free-standing wz-ZnO(112̄0) (bulk space group P6_3mc, thickness of 6 cation layers), before adsorption; r²SCAN+rVV10 (remark: not checked against measurements); surface stress f along the 5.20 Å cell axis (f > 0 for tension) -0.83 N/m; tension-positive surface stress at right angles to the cell's 5.20 Å side -0.31 N/m; shear surface stress along the 5.20 Å cell edge (absolute value) 0.00 N/m
unsupported 8-cation-layer ZrO₂ (100) slab cleaved from the tetragonal P42/nmc phase, planes indexed using lattice constants 3.6, 3.6, 5.2 Å, after adsorption of 3 HF on each face of the 37 Å² cell; r²SCAN+rVV10 (remark: not checked against measurements; it may have no barrier to the lower form; only metastable); surface stress f along the 5.20 Å cell axis (f > 0 for tension) -1.61 N/m; tension-positive surface stress at right angles to the cell's 5.20 Å side -1.92 N/m; shear surface stress along the 5.20 Å cell edge (absolute value) 0.35 N/m
a free-standing (100) film of 6 cation layers cut from non-polar orthorhombic (Pbcn) HfO2, indexed on a 4.9 × 5.7 × 5.2 Å cell, with 2 H2O taken up on each face per 30 Å² cell; r²SCAN+rVV10 (remark: not checked against measurements); surface stress f along the 5.20 Å cell axis (f > 0 for tension) -1.74 N/m; tension-positive surface stress at right angles to the cell's 5.20 Å side -0.19 N/m; shear surface stress along the 5.20 Å cell edge (absolute value) 0.00 N/m